Computed values

Task: estimate the transition-state theory on optB88-vdW//r²SCAN+rVV10 result for MoCl5 adsorbed on a full inhibitor layer of aniline (bound by aniline → C6H6N* + ½ H2; 4.0 per nm²) on Ru(0001)-(2×2)-O (0.25 ML, hcp sites) (1.76 nm² cell) (remark: not checked against measurements; each molecule is taken to wait as the bound ion; the adsorbed precursor is ionized, so this holds only at about one per cell; with estimated vibrations).
Answer: k_B T² d ln k_des/dT for molecular desorption at 400 °C 1.42 eV, decadic logarithm of the molecular desorption rate constant in s⁻¹ at 250 °C 3.2, decadic logarithm of the molecular desorption rate constant in s⁻¹ at 400 °C 6.2 and decadic logarithm of the molecular desorption rate constant in s⁻¹ at 550 °C 8.1

Q: What does optB88-vdW//r²SCAN+rVV10 give for the reaction Ru(tmm)(CO)3 → Ru(tmm)(CO)2* + CO* (Ru(tmm)(CO)3 = tricarbonyl(trimethylenemethane)ruthenium) at a full inhibitor layer of methanesulfonic acid (bound by MeSO3H → CH3SO3* + ½ H2; 5.6 per nm²) on bare TiN(100) (1.78 nm² cell) (remark: not checked against measurements; a surface atom is drawn up, over an unknown barrier; from a constrained structure, not a true saddle; its electronic state is in doubt)?
A: The transition-state energy relative to the separated reactants is 5.48 eV, the energy barrier with respect to the adsorbed state is 5.99 eV and the ΔE_TS, inhibited minus uninhibited surface, each at its best site is 6.05 eV.

Q: What does transition-state theory on ωB97M-V//r²SCAN+rVV10 give for the reaction [C6H5O3P]H* + Hf(NMe2)4 → [C6H5O3P]Hf(NMe2)3* + HNMe2 (Hf(NMe2)4 = tetrakis(dimethylamido)hafnium) at a full inhibitor layer of phenylphosphonic acid (bound by PhPO3H2 + OH* → PC6H5O3* + H* + H2O; 3.3 per nm²) on OH-terminated amorphous HfO2 (6.7 OH nm⁻²) (1.19 nm² cell, gas at 10 Pa) (remark: not checked against measurements; from a constrained structure, not a true saddle; one patch of a glass that a learned potential made; the separated products may be too high; the top may be a constrained point on the way into the layer; with estimated vibrations)?
A: The log10(r_net / s⁻¹) per site at 150 °C, competing reactions neglected is -5.4, the log10(r_net / s⁻¹) per site at 250 °C, competing reactions neglected is -5.4 and the log10(r_net / s⁻¹) per site at 350 °C, competing reactions neglected is -5.4.

Task: estimate the transition-state theory on r²SCAN+rVV10 result for bis(cyclopentadienyl)ruthenium adsorbed on amorphous SiO2 slab terminated by 4.1 F per nm² (1.45 nm² cell) (remark: not checked against measurements; one patch of a glass that a learned potential made; the slab has a lower form).
Answer: k_B T² d ln k_des/dT for molecular desorption at 250 °C 0.51 eV, log10 A (s⁻¹), molecular desorption, 250 °C 16.1, decadic logarithm of the molecular desorption rate constant in s⁻¹ at 150 °C 10.1, decadic logarithm of the molecular desorption rate constant in s⁻¹ at 250 °C 11.2, decadic logarithm of the molecular desorption rate constant in s⁻¹ at 350 °C 12.0 and decadic logarithm of the molecular desorption rate constant in s⁻¹ at 450 °C 12.5

Task: estimate the transition-state theory on optB88-vdW//r²SCAN+rVV10 result for the reaction [C8H17S]* + HfCl4 → Cl* + [C8H17S]HfCl3* at a full inhibitor layer of 1-octanethiol (bound by OctSH → C8H17S* + ½ H2; 6.1 per nm²), less one molecule per cell, on clean W(110) surface (1.48 nm² cell, gas at 10 Pa) (remark: not checked against measurements; from a constrained structure, not a true saddle; the top may be a constrained point on the way into the layer; with estimated vibrations).
Answer: lg(k/s⁻¹) for the reaction starting from the adsorbed state, 250 °C -1.0

Q: What does transition-state theory on optB88-vdW//r²SCAN+rVV10 give for the reaction [C8H17O3P]H* + Hf(NMe2)4 → [C8H17O3P]Hf(NMe2)3* + HNMe2 (Hf(NMe2)4 = tetrakis(dimethylamido)hafnium) at a full inhibitor layer of octylphosphonic acid (bound by OctPO3H2 → PC8H18O3* + ½ H2; 5.4 per nm²) on clean Cu(111) surface (1.48 nm² cell, gas at 10 Pa) (remark: not checked against measurements; from a constrained structure, not a true saddle; the final products' energy is unknown; with estimated vibrations)?
A: The log10(r_net / s⁻¹) per site at 150 °C, competing reactions neglected is -113.2, the log10(r_net / s⁻¹) per site at 250 °C, competing reactions neglected is -92.6 and the log10(r_net / s⁻¹) per site at 350 °C, competing reactions neglected is -78.6.